Computed values

Q: What does HSE06 on r2SCAN geometries give for an H atom (neighbours In at 1.95 Å (which has 5 O), In at 2.02 Å (6 O); nearest O at 2.57 and 2.63 Å) at an O vacancy holding one H (charge +1; as H on metal; the missing O was bonded to 3 In and 1 Zn; nearest metals In at 2.1 Å, In at 2.1 Å, In at 2.5 Å, Zn at 2.7 Å and Ga at 3.1 Å) in a-InGaZnO4 (cooling rate 3 K/ps) (remark: such values missed their lab check, which had only other elements; a learned potential made the glass)?
A: The quadrupolar coupling C_Q(²H) is 0.051 MHz and the asymmetry parameter of the nuclear quadrupole interaction is 0.10.

Q: What does rev-vdW-DF2//r2SCAN+rVV10 give for (1-ethyl-1,4-cyclohexadiene)(ethylbenzene)ruthenium adsorbed on a full inhibitor layer of (dimethylamino)trimethylsilane (bound by SiMe3(NMe2) + H* → SiC3H9* + C2H7N; 0.7 per nm²) on methylated amorphous SiO2 (a model of SiOCH), with 2.8 Si-CH3 and 1.4 OH per nm² (1.45 nm² cell) (remark: not checked against measurements; crowded by its periodic images; one patch of a glass that a learned potential made; the slab may have a lower form)?
A: The molecular adsorption energy (negative if bound) is -0.76 eV.

Task: estimate the rev-vdW-DF2//r2SCAN+rVV10 result for the reaction N-SiH2I* + NH2 → N-SiHI* + NH3 (hydrogen abstraction by a radical; following N-H* + SiH2I2 → N-SiH2I* + HI; the grafted Si is bonded to one NH of the surface) on NH2/NH-terminated β-Si3N4(0001) (6.0 and 6.0 nm⁻², respectively) (1.50 nm² surface cell) (remark: not checked against measurements; no other adsorption site was searched).
Answer: reactant E_ad (negative for exothermic adsorption) -0.25 eV

Q: What does r2SCAN+rVV10 give for hydroxylated monoclinic HfO2(001), with 7.6 bridging OH per nm², after replacing 1.9 OH per nm² by Cl (surface unit cell of 1.05 nm²) (remark: from a provisional projection)?
A: The ⟨ICOHP⟩ of Cl–Hf bonds, added Cl bound to 1 Hf is -4.19 eV and the mean BO(Cl–Hf) by ICOBI, added Cl bonded to 1 Hf is 0.66.

Q: What does LAK give for ditantalum nitride (Ta2N) (P-3m1) (relaxed using the r2SCAN functional)?
A: The Sharvin conductance per unit area through the (0001) plane is 0.932 ×10¹⁵ S/m², the Sharvin conductance per unit area through the (10-10) plane is 0.705 ×10¹⁵ S/m², the Sharvin conductance per unit area through the (11-20) plane is 0.707 ×10¹⁵ S/m² and the Sharvin conductance per unit area through the (10-11) plane is 0.761 ×10¹⁵ S/m².

Q: What does transition-state theory on r2SCAN+rVV10 give for MoOCl4 adsorbed on a full inhibitor layer of pyridine (bound by pyridine → C5H4N* + ½ H2; 4.6 per nm²) on bare Mo(110) (1.54 nm² cell) (remark: not checked against measurements; each molecule is taken to wait as the bound ion; the adsorbed precursor is ionized, so this holds only at about one per cell; with estimated vibrations)?
A: The E_a(molecular desorption, 400 °C) in the Arrhenius rate law is 2.71 eV, the log₁₀ of the Arrhenius prefactor for desorption of the intact molecule, in s⁻¹, at 400 °C is 16.6, the decadic logarithm of the molecular desorption rate constant in s⁻¹ at 250 °C is -9.5, the decadic logarithm of the molecular desorption rate constant in s⁻¹ at 400 °C is -3.7 and the decadic logarithm of the molecular desorption rate constant in s⁻¹ at 550 °C is 0.0.

Q: What does rev-vdW-DF2 give for surface-bound CH3 on the mixed N/Ti-terminated (100) plane of TiN (1.07 nm² surface supercell)?
A: The WF at 0.9 per nm² is 3.66 eV, the adsorbate Bader charge, averaged over the adlayer, at 0.9 adsorbates/nm² is -0.53 e, the WF at 2.8 per nm² is 4.38 eV, the adsorbate Bader charge, averaged over the adlayer, at 2.8 adsorbates/nm² is -0.49 e, the WF at 5.6 per nm² is 5.01 eV and the adsorbate Bader charge, averaged over the adlayer, at 5.6 adsorbates/nm² is -0.45 e.

Task: estimate the DD-RSH-CAM result for a substitutional erbium impurity at the silicon site (Er(Si)) in 4H-silicon carbide (2a site, CN = 4 (C), d_avg = 1.88 Å) (remark: this method missed its lab check on levels).
Answer: zero-phonon line for electron capture in charge state 0 2.44 eV, relaxation energy for electron capture in charge state 0 0.49 eV, average phonon energy for electron capture in charge state 0 75 meV, lower bound on the Huang–Rhys factor S for electron capture in charge state 0 6.5, configuration-coordinate crossing-point barrier for electron capture by the 0 charge state 1.97 eV and free-to-bound emission peak (radiative electron capture, initial q = 0) 1.96 eV

Task: estimate the r2SCAN+rVV10//rev-vdW-DF2 result for the reaction CCHCHCHCH(C)O* → CHCHCHC* + CCHO* on Ru(10-11) (remark: not checked against measurements).
Answer: Δ_rE for separately adsorbed species -1.12 eV

Q: What does PBEsol (partly with r2SCAN force constants) + T-matrix and Boltzmann transport give for interstitial copper (Cu(i)) in silicon (Si) (q = +1, without phonon-carrier scattering) (remark: the same calculation in r2SCAN missed its lab check on dopants that give free carriers)?
A: The defect density required to reduce the lattice thermal conductivity by 10% at 300 K is 3.5e+18 cm⁻³ and the defect density required to reduce the lattice thermal conductivity by 50% at 300 K is 1e+20 cm⁻³.

Task: estimate the DFT (r2SCAN) result for nitrogen at the Σ5 (310)[001] symmetric tilt grain boundary in fcc rhodium (A = 0.91 nm² per solute) (remark: not checked against measurements).
Answer: interstitial free-surface segregation energy relative to bulk Rh, solute left where the cleavage places it (negative when bound) -2.40 eV

Task: estimate the PBEsol on rescaled r2SCAN geometries result for an extra N atom in amorphous Ru50Ta50 (mean over cells, without zero-point energy) (remark: not checked against measurements; for H in metallic glasses such barriers are mostly above the measured ones; a learned potential made the glass).
Answer: permeation activation energy (per atom, referenced to gas-phase N2) -0.36 eV and diffusion barrier 1.73 eV

Task: estimate the DFT (LDA) result for Ti-site-substituted CaTiO3 in the perovskite structure (3 Zr per 8 f.u.) (one SQS supercell relaxed to zero stress, P1 symmetry, pseudocubic a ≤ b ≤ c) (remark: not checked against measurements; includes local shifts around the defects).
Answer: average Ti polar off-centering along a 0.043 Å, mean Ti polar displacement ⟨u_b⟩ 0.024 Å and mean polar off-centring of titanium along the c axis 0.034 Å

Task: estimate the PBEsol on r2SCAN geometries result for a substitutional hafnium impurity at the titanium site (Hf(Ti)) in titanium disilicide (TiSi2) (Fddd) (remark: not checked against measurements).
Answer: solution energy of Hf relative to bulk Hf and bulk Ti 0.39 eV

Q: What does B3LYP-D4/C-PCM give for the Zn-O cleavage step in wet etching of In, Ga, Zn or Sn oxide (e.g. IGZO or ITO) with aqueous HCl (cluster model Zn(OH)(H2O)2-OSn(OH)3) (via initial addition of the incoming ligand to the metal, 1 M etchant as a preformed complex, 3 added explicit waters) (remark: this method missed its lab check; the metal has fewer neighbors than in many solids, so may react far more easily than its film; the metal may hold too few waters; ωB97M-V's barriers on metals are below measured ones; forms with a further bridge, which can be much lower, were left out)?
A: The Gibbs free energy rise ΔG (25 °C, between the two barrier-defining points of ωB97M-V) is 29.3 kJ mol⁻¹.

Task: estimate the harmonic transition-state theory on optB88-vdW//rev-vdW-DF2 result for the step in which adsorbed NH3 and adsorbed Cl react to give adsorbed NH2 and adsorbed HCl on Ni/Si-terminated NiSi(111) (remark: the same calculation in rev-vdW-DF2 missed its lab check on barriers).
Answer: lg(k_f/s⁻¹) at 200 °C, site-normalised, unit coverages 1.1, lg(k_f/s⁻¹) at 300 °C, site-normalised, unit coverages 3.4, lg(k_f/s⁻¹) at 400 °C, site-normalised, unit coverages 5.1 and log₁₀(k_−1/s⁻¹), reverse step, per site with θ = 1 for each reacting adsorbate, T = 300 °C 12.4